First-principles data

According to r2SCAN, BaZn2F6 (space group P-31m) has a formation energy of -3.12 eV atom⁻¹.
At the r2SCAN level, a (001)-oriented surface of Sr2La2O5 (space group Cmce) shows an E_surf of 0.99 J m-2.
At the r2SCAN level, the (010) surface of Ca2Cd3Sn6 (space group Cmcm) shows a workfunction of 4.08 eV.
According to r2SCAN+rVV10, the (103) surface of ZnIn2SnP4 (space group I-42m) has an E_surf of 0.98 J m-2.
At the r2SCAN level, V8Mn2Fe (space group C2/m) shows a volume of 12.7 A^3/atom.
At the PBEsol level, the (110) surface of Y12Ni6Pb (space group Im-3) (another cut, no spin) shows an E_surf of 1.21 J m-2.
At the r2SCAN level, a (111)-oriented surface of Mg2Si5N8 (space group Cc) (remark: may be polar) shows an E_surf of 2.30 J m-2.
At the r2SCAN level, KWSbO6 (space group Ima2) shows a ρ_calc of 5.35 g cm⁻³, a ΔE vs. competing phases of -27 meV/atom and an E_coh per atom of 5.23 eV atom⁻¹. In experiments on KWSbO6 (pyrochlore-related, Fd-3m), the density is 5.4886 g/cm³ (powder, calculated from X-ray cell).
At the r2SCAN level, ordered Sc0.125Al0.875N (space group Cm) shows a magnetic moment of 0.00 μ_B/atom.
At the HSE06 level, antifluorite potassium telluride shows a calculated bandgap of 3.00 eV.
At the r2SCAN with spin-orbit coupling in second variation level, FeIr4 (space group I4/m) shows an orbital moment mL of the most magnetic atom calculated with r²SCAN of 0.089 Bohr magnetons.
According to r2SCAN, a (101)-oriented surface of CuV2O6 (copper metavanadate) (space group P-1) has an ionisation energy of 7.41 eV.
At the r2SCAN+rVV10 level, Ga2AlTe3 (space group C2/m) shows a formation energy of -0.43 eV atom⁻¹.
At the r2SCAN level, the (130) surface of MnB (space group Cmcm) shows an E_surf of 3.01 J m-2.
According to HSE06, Mg2GeSiN4 (space group Pc) has a calculated direct gap Eg^dir of 5.12 eV.
According to r2SCAN+rVV10, the (10-14) surface of BaZn(CO3)2 (space group R3) has an E_surf of 0.54 J m-2.